OH(ads) on RuAl(100) with Al termination was studied in rev-vdW-DF2, where its shortest bond from adsorbate O to surface Al equals 1.98 Å and its O-H bond length within the adsorbate equals 0.98 Å.
Within HSE06 on r2SCAN geometries, an In atom (bonded to 5 O at 2.11 to 2.20 Å) in underdense amorphous InGaZnO4 of density 4.75 g/cm³ (defect-free, quenched sample 3) (remark: such values missed their lab check, which had only other elements; a learned potential made the glass) is found to have a quadrupole coupling C_Q of ¹¹⁵In of 308 MHz.
the gas-phase dissociation nBu → nPr + CH2 (parent molecule: butyl radical) was studied in PBE0-D3(BJ)//ωB97X-D3(BJ) (remark: not checked against measurements), where its bond dissociation energy at 0 K equals 4.15 eV.
Within DFT (r2SCAN), the V_{Si}–S_{Si} center in diamond cubic Si (net spin 0 μB at charge 0 and 1 μB at charge -1) (remark: the spin is unsure; one charge would lose its carrier to a band; this method missed its lab check) is found to have a transition level above valence band (0/-1) of 0.79 eV and a transition level below conduction band (0/-1) of -0.02 eV.
The reaction O-H* + SiMe2(NMe2)2 → O-SiMe2(NMe2)* + HNMe2 (with further changes of bonds; SiMe2(NMe2)2 = bis(dimethylamino)dimethylsilane) on amorphous WO3 with 4.1 OH per nm² (a model of tungsten's native oxide) (1.46 nm² cell) was studied in r2SCAN+rVV10 (remark: one patch of a glass that a learned potential made; other bonds change too), where its length of the new Si-O bond in the product equals 1.61 Å.
Within transition-state theory on HSE06-D3(BJ)//r2SCAN+rVV10, the reaction N-H* + Ru(EtCp)2 → N-Ru(EtCp)* + EtCpH (Ru(EtCp)2 = bis(ethylcyclopentadienyl)ruthenium) at a full inhibitor layer of butanoic acid (bound by nPrCOOH + NH2* → C4H7O2* + NH3; 4.3 per nm²), less one molecule per cell, on NH2/NH-terminated amorphous Si3N4 (4.3 NH2/nm², 4.3 NH/nm²) (1.16 nm² cell, gas at 10 Pa) (remark: not checked against measurements; an unconfirmed saddle; its edge-sharing tetrahedra may be unusually reactive; one patch of a glass that a learned potential made; the separated products may be too high; the slab has a lower form; with estimated vibrations) is found to have a log10 of the net rate per site in s⁻¹, ignoring competing reactions (150 °C) of -42.8, a log10 of the net rate per site in s⁻¹, ignoring competing reactions (250 °C) of -34.9 and a log10 of the net rate per site in s⁻¹, ignoring competing reactions (350 °C) of -29.5.
Within r2SCAN+rVV10//rev-vdW-DF2, the elementary step CH3C(O)2CHC(CH3)O* + * → CH3C(O)2CHC(CH2)O* + H* on Rh(211) (remark: the same calculation in rev-vdW-DF2 missed its lab check; the slab's lower magnetic state isn't used) is found to have an activation barrier from the adsorbed reactant of 0.28 eV.
The reaction BuPO3H2 → O2P(OH)Bu* + H* (by O-H scission; BuPO3H2 = butylphosphonic acid) on monoclinic ZrO2(-111), hydroxylated (4.5 bridging OH per nm²) (1.33 nm² cell) was studied in HSE06-D3(BJ)//r2SCAN+rVV10 (remark: not checked against measurements; the product is barely a minimum), where its reaction energy (from the separated reactants to the adsorbed products) equals -2.71 eV.
Within PBEsol ΔSCF on r2SCAN+rVV10 geometries, a surface Hf atom (bonded to 6 O, and to F of the adsorbate; 1.3 Å below the adsorbate-free surface's top heavy atom; one of 2 alike) beside reacted SiF4 (split into F3Si (on Hf and O) and F (on Hf)) on bare monoclinic HfO2(-111) (coverage 0.76 per nm²) (remark: its lab check passed, but had no case like this; its calibration, in a metal, may not carry over; other products may be lower; less sure for a transition metal in a compound) is found to have a core-level Hf 4f7/2 binding energy (from the vacuum level of the adsorbate-free surface, calibrated to one measured line) of 21.34 eV.
Within PBEsol on r2SCAN geometries, the point defect Co_{Zr} in Zr (P63/mmc) (remark: not checked against measurements) is found to have a solution energy (against bulk Co) of 0.94 eV.
A C atom (in a molecule with no bond to the surface; bonded to 2 H and 2 C; one of 2 alike) of intact adsorbed BuPO3H2 on a-SiO2 with CH3 bonded to surface Si at 4.1 groups/nm² (coverage 0.69 per nm²) was studied in r2SCAN ΔSCF on r2SCAN+rVV10 geometries (remark: its lab check passed, but had no case like this; one small patch, and a learned potential made the glass), where its core-level C 1s binding energy (from the vacuum level of the adsorbate-free surface, calibrated to one measured line) equals 289.81 eV.
the reaction TaF5* + Al* → TaF4* + AlF* on Al-terminated Al3Ta(110) was studied in r2SCAN+rVV10//rev-vdW-DF2 (remark: this method puts whole depositions too far uphill), where its reaction energy (each species adsorbed separately) equals 0.21 eV.
tetragonal (P42/nmc) Hf0.5Zr0.5O2 with Sc on 6.25% of the cation sites and F on 3.12% of the anion sites (stress-free, one quasi-random Hf15Zr15Sc2O62F2 cell) was studied in r2SCAN+rVV10 (remark: the cell is held, and may deform if free), where its effective polar phonon frequency equals 180 cm-1.
Within ωB97M-V//ωB97X-D3(BJ), the gas-phase ion-pair formation e⁻ + MoCpH(CO)2 → MoCp(CO)2⁺ + H⁻ + e⁻ (remark: not checked against measurements; a ground state's spin is unsure) is found to have a thermochemical threshold energy at 0 K of 8.74 eV.
Within r2SCAN+rVV10, a Se vacancy with added 2 F near the interface of amorphous HfO2 on monolayer WSe2 (1.6 Å into the monolayer WSe2 from interface 1) (remark: one site in one model; not checked against measurements) is found to have a binding energy (positive if bound) relative to 2 free F atoms (charge 0 before and after) of 9.97 eV, a binding energy (positive if bound) relative to 2 free F atoms (charge -1 before and after) of 10.04 eV, a binding energy (positive if bound) relative to 2 free F atoms (charge -2 before and after) of 10.11 eV, a binding energy (positive if bound) relative to 2 free F atoms (Fermi level at the VBM of monolayer WSe2) of 9.97 eV, a binding energy (positive if bound) relative to 2 free F atoms (Fermi level at mid-gap of monolayer WSe2) of 9.97 eV and a binding energy (positive if bound) relative to 2 free F atoms (Fermi level at the CBM of monolayer WSe2) of 10.06 eV.
Within B3LYP-D4/C-PCM, the intermediate in the aqueous cleavage of the Si-Si bond of Si(OH)F-Si on an edge of a ten-atom cage cut from silicon and capped with H, as on a (100) face (a cluster model of silicon) by water (3 further explicit waters, in pure water, direct path with no adduct; at this point: with the bond broken and a new group on the center) is found to have a Si-Si distance (bond to the leaving group) of 4.167 Å.
Within B2GP-PLYP-D3(BJ)//ωB97X-D3(BJ), the gas-phase dissociative electron attachment e⁻ + RhMe2 → RhMe + CH3⁻ (remark: not checked against measurements; a ground state's spin is unsure) is found to have a thermochemical threshold energy at 0 K of 2.43 eV.
H2O adsorbed on a full inhibitor layer of methoxytrimethylsilane (bound by SiMe3(OMe) → SiC4H11O* + ½ H2; 2.5 per nm²) on clean ruthenium (0001) surface (1.57 nm² cell) was studied in transition-state theory on r2SCAN+rVV10 (remark: this method missed its lab check on layers' densities and losses; includes a rearrangement of the surface; some of the layer's molecules broke further as it was packed), where its log10 of the rate constant of molecular desorption in s⁻¹ (150 °C) equals 12.4.
Within RPBE//rev-vdW-DF2, scission of surface-bound CCCHCHCC into surface-bound CHCHCC and C2 on Mo(111) is found to have an activation barrier from the adsorbed reactant of 1.34 eV.
an isolated system of one neutral neon atom and one neutral cesium atom (lowest electronic state found, relative to the separate atoms) was studied in scalar-relativistic ωB97M-V (remark: not checked against measurements), where its interaction energy (1.2 Å apart) equals 42.50 eV, its interaction energy (1.3 Å apart) equals 29.81 eV, its interaction energy (1.4 Å apart) equals 21.35 eV, its interaction energy (1.5 Å apart) equals 15.43 eV, its interaction energy (1.6 Å apart) equals 11.14 eV and its interaction energy (1.8 Å apart) equals 5.692 eV.
wurtzite AlN alloyed with Mg and Sn at 25% and 25% of the cation sites, respectively (stress-free, one quasi-random Al24Mg12Sn12N48 cell) was studied in r2SCAN+rVV10, where its longitudinal sound speed along c at open circuit equals 8.35 km/s.
Within ωB97M(2)//PBE0-D3(BJ), the gas-phase reaction TaF4(NiPr2) → TaF4(NHiPr) + propene (remark: not checked against measurements) is found to have an activation enthalpy at 298 K (one step) of 245.7 kJ/mol.
Within transition-state theory on rev-vdW-DF2//r2SCAN+rVV10, the reaction MoO2Cl2 → MoO2Cl* + Cl* at a full inhibitor layer of (dimethylamino)trimethylsilane (bound by SiMe3(NMe2) → SiC4H12N* + CH3*; 0.9 per nm²) on bare a-Al2O3 (1.11 nm² cell, gas at 10 Pa) (remark: not checked against measurements; one patch of a glass that a learned potential made; the product can fall back, so it assumes a further step that takes 1 s; with estimated vibrations) is found to have a log10 of the net rate per site in s⁻¹, ignoring competing reactions (250 °C) of -5.9, a log10 of the net rate per site in s⁻¹, ignoring competing reactions (400 °C) of -7.9 and a log10 of the net rate per site in s⁻¹, ignoring competing reactions (550 °C) of -9.2.
An O atom (bonded to 1 Ga and 3 Zn; 3.90 Å from the defect) at interstitial H (charge +1; as a hydroxyl; nearest metals Zn at 2.5 Å, Zn at 2.5 Å, Zn at 2.5 Å, In at 2.6 Å and Zn at 3.1 Å) in amorphous phase of In-Ga-Zn-O with 1:3:6 cation stoichiometry was studied in DFT (r2SCAN) (remark: not checked against measurements; a learned potential made the glass; without the cell's charged background, about 0.2 eV higher per unit of positive charge; with the core hole its sign may differ), where its initial-state O 1s binding-energy shift (relative to its element's mean in the defect-free film) equals -0.08 eV and its initial-state O 1s binding-energy shift (relative to the same atom without the defect) equals -0.07 eV.